Relaxed structures from a DFT study of HCOO adsorbed on Mo(321) precovered with 2.7 CH2CHCH2 per nm²

They can include metastable forms and reference structures, such as a clean host or a free molecule. Learned potentials proposed many of the starting structures, and made any amorphous part.

A slab (C10H16Mo66O2), relaxed in rev-vdW-DF2 with the first 30 atoms held:
94
Lattice="9.9571 0 0 -1.9914 11.1768 0 0 0 25" pbc="T T F"
Mo 0 0 6
Mo 7.966 1.863 6
Mo 5.974 3.726 6
Mo 3.983 5.588 6
Mo 1.991 7.451 6
Mo 0 9.314 6
Mo 2.987 0.532 6.841
Mo 0.996 2.395 6.841
Mo 8.961 4.258 6.841
Mo 6.97 6.121 6.841
Mo 4.978 7.983 6.841
Mo 2.987 9.846 6.841
Mo 5.974 1.065 7.683
Mo 3.983 2.927 7.683
Mo 1.991 4.79 7.683
Mo 0 6.653 7.683
Mo 7.966 8.516 7.683
Mo 5.974 10.379 7.683
Mo 8.961 1.597 8.525
Mo 6.97 3.46 8.525
Mo 4.978 5.322 8.525
Mo 2.987 7.185 8.525
Mo 0.996 9.048 8.525
Mo -0.996 10.911 8.525
Mo 3.983 0.266 9.366
Mo 1.991 2.129 9.366
Mo 0 3.992 9.366
Mo 7.966 5.854 9.366
Mo 5.974 7.717 9.366
Mo 3.983 9.58 9.366
Mo 6.99 0.807 10.208
Mo 5 2.673 10.215
Mo 2.994 4.544 10.239
Mo 1.022 6.384 10.217
Mo -0.977 8.248 10.219
Mo 6.987 10.12 10.213
Mo 0.038 1.314 11.038
Mo 6.004 5.049 11.042
Mo 2.033 8.748 11.033
Mo 8.007 3.171 11.075
Mo 4.018 6.906 11.083
Mo 0.034 10.621 11.05
Mo 2.989 11.172 11.845
Mo 2.997 1.855 11.874
Mo 0.996 3.736 11.915
Mo -0.973 5.594 11.896
Mo 6.972 7.453 11.865
Mo 5.011 9.321 11.9
Mo 5.99 2.361 12.745
Mo 4.044 4.185 12.744
Mo 7.966 9.82 12.748
Mo 7.957 0.51 12.773
Mo 0.028 7.962 12.751
Mo 2.018 6.114 12.904
Mo 1.011 10.362 13.442
Mo 1.01 1.038 13.495
Mo 9.006 2.903 13.48
Mo 6.976 4.804 13.486
Mo 4.995 6.675 13.498
Mo 3.037 8.615 13.54
Mo 3.902 1.554 14.301
Mo 2.06 3.507 14.287
Mo 7.926 7.274 14.281
Mo 6.085 9.047 14.341
Mo 3.997 10.965 14.321
Mo -0.173 5.317 14.392
C 3.054 6.835 15.055
C 2.047 5.706 15.156
C 8.143 3.955 15.441
H 4.084 6.456 15.373
C 2.233 0.153 15.459
H 1.128 0.446 15.542
H 7.014 4.175 15.48
H 2.627 4.851 15.649
H 8.26 2.862 15.655
C 2.721 8.136 15.67
H 0.308 10.246 15.7
H 1.268 5.998 15.906
H 1.689 8.221 16.034
C 2.849 2.42 16.226
C 8.626 6.24 16.236
H 7.509 6.445 16.238
C 3.109 0.996 16.27
H 1.738 2.657 16.265
C 8.926 4.817 16.324
H 3.457 8.516 16.385
O 6.086 9.61 16.382
O 4.402 11.107 16.398
H 3.417 3.043 16.927
H 3.796 0.552 16.996
H -0.825 6.901 16.952
C 5.328 10.445 16.96
H -0.423 4.393 17.129
H 5.486 10.61 18.042

A slab (C10H16Mo66O2), relaxed in rev-vdW-DF2 with the first 30 atoms held:
94
Lattice="9.9571 0 0 -1.9914 11.1768 0 0 0 25" pbc="T T F"
Mo 0 0 6
Mo 7.966 1.863 6
Mo 5.974 3.726 6
Mo 3.983 5.588 6
Mo 1.991 7.451 6
Mo 0 9.314 6
Mo 2.987 0.532 6.841
Mo 0.996 2.395 6.841
Mo 8.961 4.258 6.841
Mo 6.97 6.121 6.841
Mo 4.978 7.983 6.841
Mo 2.987 9.846 6.841
Mo 5.974 1.065 7.683
Mo 3.983 2.927 7.683
Mo 1.991 4.79 7.683
Mo 0 6.653 7.683
Mo 7.966 8.516 7.683
Mo 5.974 10.379 7.683
Mo 8.961 1.597 8.525
Mo 6.97 3.46 8.525
Mo 4.978 5.322 8.525
Mo 2.987 7.185 8.525
Mo 0.996 9.048 8.525
Mo -0.996 10.911 8.525
Mo 3.983 0.266 9.366
Mo 1.991 2.129 9.366
Mo 0 3.992 9.366
Mo 7.966 5.854 9.366
Mo 5.974 7.717 9.366
Mo 3.983 9.58 9.366
Mo 6.997 0.799 10.209
Mo 4.983 2.688 10.221
Mo 3.007 4.523 10.22
Mo 1.004 6.391 10.236
Mo -0.97 8.242 10.22
Mo 6.988 10.115 10.212
Mo 7.998 3.178 11.04
Mo 4.013 6.892 11.041
Mo 0.047 10.612 11.046
Mo 0.047 1.313 11.064
Mo 6.004 5.04 11.079
Mo 2.032 8.752 11.062
Mo 3.004 11.156 11.828
Mo 3.01 1.877 11.912
Mo 1.016 3.721 11.899
Mo -0.984 5.574 11.885
Mo 6.992 7.44 11.855
Mo 5.007 9.307 11.898
Mo 6.027 2.317 12.711
Mo 7.969 9.828 12.747
Mo 7.965 0.487 12.75
Mo 2.022 6.053 12.755
Mo 3.988 4.265 12.906
Mo 0.034 7.98 12.853
Mo 1.022 1.026 13.47
Mo 8.96 2.92 13.486
Mo 6.96 4.778 13.494
Mo 2.995 8.526 13.483
Mo 1.034 10.438 13.463
Mo 4.991 6.729 13.558
Mo 4.07 1.578 14.201
Mo 0.002 5.374 14.307
Mo 7.941 7.202 14.262
Mo 4.001 10.95 14.318
Mo 1.797 3.443 14.403
Mo 6.001 9.032 14.36
C 1.033 8.659 14.915
C 4.053 3.739 15.15
C 5.029 4.896 15.055
C -0.011 7.651 15.337
H 2.036 8.324 15.344
C 0.16 2.02 15.42
H 6.073 4.533 15.355
H 0.811 9.643 15.439
H 8.989 2.248 15.472
H 0.275 0.919 15.602
H 4.625 2.88 15.662
C 4.694 6.191 15.681
H 0.509 6.768 15.811
H 3.253 4.023 15.887
H 3.662 6.278 16.046
C -1.225 8.101 16.059
C 0.953 2.849 16.321
C 0.642 4.269 16.292
H -0.471 4.468 16.282
H -1.298 9.173 16.276
H 5.433 6.582 16.389
O 5.901 9.477 16.421
O 4.261 11.015 16.412
H 8.438 7.465 16.908
H 1.149 4.893 17.038
C 5.133 10.304 16.998
H 1.576 2.398 17.099
H 5.231 10.415 18.093

A slab (C10H16Mo66O2), relaxed in rev-vdW-DF2 with the first 30 atoms held:
94
Lattice="9.9571 0 0 -1.9914 11.1768 0 0 0 25" pbc="T T F"
Mo 0 0 6
Mo 7.966 1.863 6
Mo 5.974 3.726 6
Mo 3.983 5.588 6
Mo 1.991 7.451 6
Mo 0 9.314 6
Mo 2.987 0.532 6.841
Mo 0.996 2.395 6.841
Mo 8.961 4.258 6.841
Mo 6.97 6.121 6.841
Mo 4.978 7.983 6.841
Mo 2.987 9.846 6.841
Mo 5.974 1.065 7.683
Mo 3.983 2.927 7.683
Mo 1.991 4.79 7.683
Mo 0 6.653 7.683
Mo 7.966 8.516 7.683
Mo 5.974 10.379 7.683
Mo 8.961 1.597 8.525
Mo 6.97 3.46 8.525
Mo 4.978 5.322 8.525
Mo 2.987 7.185 8.525
Mo 0.996 9.048 8.525
Mo -0.996 10.911 8.525
Mo 3.983 0.266 9.366
Mo 1.991 2.129 9.366
Mo 0 3.992 9.366
Mo 7.966 5.854 9.366
Mo 5.974 7.717 9.366
Mo 3.983 9.58 9.366
Mo 6.984 0.792 10.232
Mo 4.997 2.666 10.213
Mo 3.002 4.538 10.204
Mo 1.02 6.402 10.218
Mo -0.986 8.259 10.215
Mo 6.992 10.115 10.215
Mo 6.011 5.048 11.034
Mo 0.034 1.306 11.055
Mo 7.996 3.166 11.055
Mo 4.028 6.902 11.078
Mo 2.029 8.783 11.053
Mo 0.047 10.618 11.084
Mo 2.971 1.86 11.849
Mo 4.979 0.003 11.916
Mo 0.989 3.75 11.854
Mo -0.995 5.585 11.87
Mo 6.972 7.473 11.929
Mo 4.996 9.326 11.912
Mo 5.958 2.385 12.738
Mo 3.98 4.218 12.74
Mo 0.043 7.884 12.741
Mo 7.936 0.517 12.772
Mo 2.002 6.089 12.754
Mo 7.944 9.821 12.758
Mo 1.003 1.175 13.478
Mo 8.97 2.894 13.456
Mo 7.002 4.794 13.485
Mo 5.025 6.616 13.467
Mo 3.007 8.559 13.497
Mo 0.995 10.388 13.54
Mo 2.007 3.436 14.269
Mo -0.093 5.302 14.32
Mo 8.076 7.276 14.336
Mo 3.948 1.573 14.366
Mo 3.96 11.027 14.361
Mo 5.853 9.029 14.495
O -0.996 10.526 14.605
C 7.749 10.08 15.201
C 4.104 7.593 15.404
C 8.259 3.92 15.458
H 7.163 4.242 15.544
H 2.98 7.824 15.455
H 4.212 6.49 15.574
H 8.315 2.826 15.678
O 7.736 8.836 15.75
H 7.406 10.877 15.882
H 5.854 2.578 16.101
C 5.336 1.621 16.215
C 3.126 2.833 16.241
C -0.814 4.737 16.294
C -1.081 6.165 16.259
H 7.773 6.38 16.331
C 4.896 8.396 16.324
C 4.64 9.816 16.322
H 3.535 10.034 16.276
H 3.602 3.82 16.381
C 3.935 1.673 16.566
H 5.949 0.892 16.749
H 2.105 2.784 16.666
H -0.511 6.812 16.934
H 3.464 0.813 17.049
H 5.566 7.925 17.048
H -0.179 4.273 17.053
H 5.149 10.408 17.094

A slab (C10H16Mo66O2), relaxed in rev-vdW-DF2 with the first 30 atoms held:
94
Lattice="9.9571 0 0 -1.9914 11.1768 0 0 0 25" pbc="T T F"
Mo 0 0 6
Mo 7.966 1.863 6
Mo 5.974 3.726 6
Mo 3.983 5.588 6
Mo 1.991 7.451 6
Mo 0 9.314 6
Mo 2.987 0.532 6.841
Mo 0.996 2.395 6.841
Mo 8.961 4.258 6.841
Mo 6.97 6.121 6.841
Mo 4.978 7.983 6.841
Mo 2.987 9.846 6.841
Mo 5.974 1.065 7.683
Mo 3.983 2.927 7.683
Mo 1.991 4.79 7.683
Mo 0 6.653 7.683
Mo 7.966 8.516 7.683
Mo 5.974 10.379 7.683
Mo 8.961 1.597 8.525
Mo 6.97 3.46 8.525
Mo 4.978 5.322 8.525
Mo 2.987 7.185 8.525
Mo 0.996 9.048 8.525
Mo -0.996 10.911 8.525
Mo 3.983 0.266 9.366
Mo 1.991 2.129 9.366
Mo 0 3.992 9.366
Mo 7.966 5.854 9.366
Mo 5.974 7.717 9.366
Mo 3.983 9.58 9.366
Mo 6.996 0.799 10.211
Mo 4.982 2.686 10.222
Mo 3.011 4.52 10.222
Mo 1.005 6.395 10.239
Mo -0.965 8.246 10.221
Mo 6.986 10.111 10.215
Mo 8.001 3.175 11.043
Mo 4.017 6.889 11.041
Mo 0.036 10.612 11.015
Mo 0.047 1.313 11.063
Mo 6.008 5.04 11.076
Mo 2.033 8.759 11.071
Mo 3.003 11.161 11.824
Mo 3.014 1.862 11.919
Mo 1.022 3.723 11.9
Mo -0.98 5.579 11.886
Mo 6.999 7.444 11.885
Mo 5.003 9.301 11.904
Mo 6.026 2.322 12.716
Mo 2.032 6.065 12.749
Mo 7.977 9.835 12.749
Mo 7.966 0.486 12.754
Mo 3.998 4.25 12.913
Mo 0.034 7.99 12.855
Mo 1.016 1.042 13.457
Mo 8.96 2.907 13.488
Mo 6.974 4.772 13.495
Mo 3.002 8.534 13.486
Mo 1.04 10.41 13.502
Mo 4.983 6.719 13.556
Mo 4.075 1.574 14.215
Mo 7.902 7.218 14.232
Mo 0.002 5.38 14.29
Mo 4.018 10.958 14.303
Mo 1.799 3.454 14.402
Mo 6.034 9.012 14.352
C 5.036 4.899 15.063
C 1.08 8.737 15.098
C 4.056 3.746 15.157
C 0.034 7.636 15.202
C 0.156 2.021 15.435
H 6.081 4.537 15.359
H 2.097 8.335 15.402
H 8.987 2.257 15.48
H 0.257 0.926 15.632
H 4.631 2.883 15.66
C 4.705 6.193 15.687
H 0.543 6.772 15.734
C 0.793 10.057 15.689
H 3.26 4.028 15.897
H -0.766 7.993 15.905
H 3.676 6.287 16.056
H -0.225 10.186 16.078
C 0.951 2.86 16.324
C 0.652 4.281 16.285
H -0.459 4.495 16.269
H 5.449 6.585 16.39
O 5.942 9.449 16.422
H 1.564 10.451 16.36
O 4.253 10.935 16.409
H 1.163 4.905 17.028
C 5.146 10.25 16.997
H 1.577 2.414 17.103
H 5.235 10.362 18.093

A slab (C10H16Mo66O2), relaxed in rev-vdW-DF2 with the first 30 atoms held:
94
Lattice="9.9571 0 0 -1.9914 11.1768 0 0 0 25" pbc="T T F"
Mo 0 0 6
Mo 7.966 1.863 6
Mo 5.974 3.726 6
Mo 3.983 5.588 6
Mo 1.991 7.451 6
Mo 0 9.314 6
Mo 2.987 0.532 6.841
Mo 0.996 2.395 6.841
Mo 8.961 4.258 6.841
Mo 6.97 6.121 6.841
Mo 4.978 7.983 6.841
Mo 2.987 9.846 6.841
Mo 5.974 1.065 7.683
Mo 3.983 2.927 7.683
Mo 1.991 4.79 7.683
Mo 0 6.653 7.683
Mo 7.966 8.516 7.683
Mo 5.974 10.379 7.683
Mo 8.961 1.597 8.525
Mo 6.97 3.46 8.525
Mo 4.978 5.322 8.525
Mo 2.987 7.185 8.525
Mo 0.996 9.048 8.525
Mo -0.996 10.911 8.525
Mo 3.983 0.266 9.366
Mo 1.991 2.129 9.366
Mo 0 3.992 9.366
Mo 7.966 5.854 9.366
Mo 5.974 7.717 9.366
Mo 3.983 9.58 9.366
Mo 6.989 0.795 10.214
Mo 5 2.673 10.199
Mo 2.993 4.539 10.208
Mo 1.02 6.382 10.22
Mo -0.991 8.268 10.237
Mo 6.992 10.112 10.224
Mo 0.035 1.298 11.019
Mo 6.009 5.049 11.04
Mo 8.018 3.178 11.063
Mo 4.032 6.891 11.088
Mo 2.041 8.755 11.077
Mo 0.026 10.631 11.062
Mo 4.991 0.017 11.831
Mo 2.994 1.854 11.856
Mo 1.03 3.72 11.917
Mo -0.987 5.591 11.881
Mo 6.983 7.449 11.891
Mo 5.01 9.299 11.923
Mo 5.987 2.364 12.729
Mo 4.024 4.178 12.709
Mo 0.026 7.938 12.732
Mo 7.974 0.516 12.77
Mo 1.987 6.086 12.845
Mo 8.001 9.855 12.896
Mo 1.047 1.145 13.528
Mo 9.004 2.907 13.453
Mo 6.955 4.793 13.484
Mo 2.965 8.613 13.509
Mo 1.022 10.356 13.463
Mo 4.961 6.605 13.551
Mo 4.049 1.619 14.248
Mo 2.157 3.496 14.334
Mo -0.156 5.333 14.322
Mo 7.964 7.253 14.29
Mo 5.896 9.054 14.288
Mo 4.014 10.927 14.341
O 3.101 6.796 14.663
C -0.844 10.578 15.06
C 8.06 9.49 15.21
C 2.089 5.917 15.256
H 0.178 10.146 15.34
C 8.189 3.914 15.422
H 7.071 4.16 15.508
H 8.297 2.819 15.622
C 0.914 0.713 15.696
H -1.365 8.62 15.707
O 2.577 4.807 15.834
H 1.505 6.572 15.932
H 7.318 9.854 15.953
H -0.086 0.862 16.124
C 8.732 6.169 16.244
C 5.161 0.832 16.276
C 9.03 4.75 16.276
H 7.619 6.38 16.282
H 1.71 1.062 16.366
C 4.543 9.878 16.355
C 6.416 0.136 16.476
H 5.212 1.912 16.505
H 7.323 0.728 16.632
H 3.678 9.259 16.618
H 4.264 0.349 16.694
H 5.477 9.434 16.739
H -0.256 4.307 17.017
H -0.679 6.796 16.961
